First-principles data

According to r²SCAN, Y$_3$P$_2$S [Immm, orthorhombic] has a permittivity at 633 nm (ε1) of 6.7 and a permittivity at 633 nm (ε2) of 1.8.
According to r²SCAN, Fe3NiP4 [Pm] has a mean Bader charge (Fe) of 0.45 e, a mean Bader charge (Ni) of 0.22 e and a mean Bader charge (P) of -0.39 e.
According to r²SCAN, LaAg$_2$Zn$_{10}$ [Fmmm, orthorhombic] has a reflectance (450 nm) of 68 %, a reflectance (550 nm) of 73 %, a reflectance (633 nm) of 69 % and a reflectance (650 nm) of 69 %.
According to r²SCAN, SrAg$_2$In [P6$_3$/mmc, hexagonal] has a colour CIELAB (L*) of 76, a colour CIELAB (a*) of 3, a colour CIELAB (b*) of -3 and a colour CIELAB (C*) of 4.
At the r²SCAN level, Sr$_2$IrSn$_8$ [P4/mmm, tetragonal] shows an interband ε2 (0.5 eV) of 104, an interband ε2 (0.75 eV) of 92, an interband ε2 (1 eV) of 78, an interband ε2 (1.25 eV) of 54, an interband ε2 (1.5 eV) of 40 and an interband ε2 (2 eV) of 24.
At the r2SCAN+rVV10 level, Ba$_2$CuHfSe$_5$ [Cmc2$_1$, orthorhombic] shows a mean Bader charge (Ba) of 1.43 e, a mean Bader charge (Cu) of 0.44 e, a mean Bader charge (Hf) of 2.11 e and a mean Bader charge (Se) of -1.08 e.
According to r2SCAN+rVV10, the 121Sb Mössbauer spectrum of MnSbSe4 [P2/m] has an isomer shift against InSb (Sb) of -2.67 mm/s, a quadrupole coupling (Sb) of -1.04 mm/s, a field gradient Vzz (Sb) of 2.38 ×10²¹ V/m² and a field gradient's asymmetry (Sb) of 0.39.
According to r²SCAN, LaCoAl [Pnma, orthorhombic] has a states at the Fermi level of 0.68 per eV per atom.
According to r2SCAN+rVV10, C$_{13}$H$_{16}$Ru [P$\bar{1}$, triclinic] has a field gradient Vzz (Ru) of -6.06 ×10²¹ V/m², a field gradient's asymmetry (Ru) of 0.47, a quadrupole coupling size (Ru) of 67.4 MHz and a highest NQR line (Ru) of 19.4 MHz.
At the r²SCAN level, Rb$_2$La$_2$PuO$_6$ [C2/m, monoclinic] shows a magnetisation of 0.20 T.
According to r2SCAN+rVV10, Cs$_4$Rb$_2$BiAs [P$\bar{6}$m2, hexagonal] has an electron mass (in the ab plane) of 0.20 m_e and an electron mass (along c) of 0.16 m_e.
At the r²SCAN level, TaNb$_6$V [Cmmm, orthorhombic] shows a mean Bader charge (Ta) of -0.28 e, a mean Bader charge (Nb) of 0.00 e and a mean Bader charge (V) of 0.26 e.
At the r2SCAN+rVV10 level, YIrBi [F-43m] shows a volume of 24.3 Å³ per atom.
At the r²SCAN level, KScCu$_2$P$_2$ [P$\bar{3}$m1, trigonal] shows an interband ε2 (3 eV) of 13 and an interband ε2 (5 eV) of 5.9.
At the r²SCAN level, AgSO4 [P-1] shows a bulk over shear modulus of 1.87, a longitudinal sound speed of 3.56 km/s, a transverse sound speed of 1.99 km/s, a mean sound speed of 2.22 km/s, a Debye temperature of 276 K and a minimum lattice thermal conductivity of 0.73 W/(m K).
According to r²SCAN, Ca2AgAu4Si3 [P-4m2] has a permittivity at 633 nm (ε1) of -6.0 and a permittivity at 633 nm (ε2) of 14.
At the r²SCAN level, Pd$_2$ZnAl$_6$ [C2/m, monoclinic] shows a reflectance (450 nm) of 64 %, a reflectance (550 nm) of 73 %, a reflectance (633 nm) of 76 % and a reflectance (650 nm) of 76 %.
At the r2SCAN+rVV10 shifted to the HSE06 gap level, Li2CaNpTe4 [P2/m] shows a refractive index at long wavelengths of 2.86, an electronic permittivity of 8.21, a refractive index at 589 nm of 2.81, a birefringence at long wavelengths of 0.235, a birefringence at 589 nm of 0.117 and an onset of direct absorption at 1 per μm of 1.44 eV.
At the r2SCAN+rVV10 level, Ca$_2$Zr$_2$BiSb [P4mm, tetragonal] shows a plasma frequency of 2.60 eV, a rms Fermi velocity of 5.10 ×10⁵ m/s, a resistivity times mean free path of 37.6 ×10⁻¹⁶ Ω m², a lowest plasma frequency of 0.50 eV, a highest plasma frequency of 3.16 eV and a resistivity times mean free path along best axis of 25.4 ×10⁻¹⁶ Ω m².
At the r²SCAN level, CaPd3Si2 [Imma] shows a mean Bader charge (Ca) of 1.44 e, a mean Bader charge (Pd) of -0.72 e and a mean Bader charge (Si) of 0.37 e.
According to r2SCAN+U shifted to the HSE06 gap, Gd2Ni2O5 [P4/mmm] has a calculated onset above band gap of 0.78 eV, an onset of direct absorption at 10 per μm of 3.48 eV, a direct absorption at 589 nm of 0.00 per μm and an efficiency of an ideal solar cell 0.5 μm thick by direct absorption of 5.2 %.
According to r²SCAN, La$_4$Rh$_3$Pd [Pmm2, orthorhombic] has a mean Bader basin volume (La) of 22.4 Å³, a mean Bader basin volume (Rh) of 25.7 Å³ and a mean Bader basin volume (Pd) of 25.7 Å³.
According to r²SCAN, LiZn4As3 [R-3m] has a field gradient Vzz (Li) of 0.008 ×10²¹ V/m², a field gradient's asymmetry (Li) of 0.00, a quadrupole coupling size (Li) of 0.0075 MHz and a highest NQR line (Li) of 0.0037 MHz.
According to r2SCAN+rVV10, LaHf$_4$Se$_8$ [R$\bar{3}$m, rhombohedral] has a nearest neighbours (Hf–Se) of 2.64 Å and a nearest neighbours (La–Se) of 2.92 Å.
According to r2SCAN+rVV10, C$_{12}$H$_{24}$N$_6$O$_6$S$_4$ [P$\bar{1}$, triclinic] has a hole mass (at 2° from a) of 5.5 m_e.
According to r²SCAN, BaIn$_4$Ge$_2$ [P4$_2$/mnm, tetragonal] has a field gradient Vzz (Ba) of -2.57 ×10²¹ V/m², a field gradient's asymmetry (Ba) of 0.14, a quadrupole coupling size (Ba) of 14.7 MHz, a highest NQR line (Ba) of 7.36 MHz, a field gradient Vzz (In) of -4.18 ×10²¹ V/m² and a field gradient's asymmetry (In) of 0.14.
At the r²SCAN level, SrCaSn2O6 [Pmn21] shows an electron density of states mass of 0.39 m_e, an effective density of conduction states at 300 K of 6.2e+18 per cm³, a distance to the next conduction band of 2.56 eV, a hole mass of 3.0 m_e, a hole density of states mass of 4.6 m_e and an effective density of valence states at 300 K of 2.5e+20 per cm³.
At the r²SCAN level, double perovskite Ba$_2$DyReO$_6$ shows a field gradient Vzz (Ba) of -0.15 ×10²¹ V/m², a field gradient's asymmetry (Ba) of 0.00, a quadrupole coupling size (Ba) of 0.843 MHz, a highest NQR line (Ba) of 0.422 MHz, a field gradient Vzz (O) of 2.11 ×10²¹ V/m² and a field gradient's asymmetry (O) of 0.12.
At the r²SCAN level, Zr$_2$RuGa$_3$ [P6$_3$/mmc, hexagonal] shows a colour CIELAB (L*) of 76, a colour CIELAB (a*) of 1, a colour CIELAB (b*) of 2 and a colour CIELAB (C*) of 3.
At the r²SCAN level, Mg$_{13}$Rh [C2/m, monoclinic] shows a colour CIELAB (L*) of 92, a colour CIELAB (a*) of 0.00, a colour CIELAB (b*) of 0.00 and a colour CIELAB (C*) of 0.00.
At the r2SCAN+rVV10 level, BaTa$_2$S$_6$ [C2/m, monoclinic] shows an elastic constant (C46) of 2.6 GPa.
At the r²SCAN level, KEu(NH$_2$)$_4$ [C2/c, monoclinic] shows an electron effective mass of 12.00 electron masses.